Within PET-OMat-S (machine-learned potential), Ag1 Lu1 S2 [#141] (+1.6% (100) biaxial strain, out-of-plane dimension fixed) (remark: without LO-TO splitting) is found to have a top optical phonon of 286 cm-1.

Cd1 Cl4 Hg1 [#12] was studied in LDA, where its energy of formation equals -1.2 eV/atom.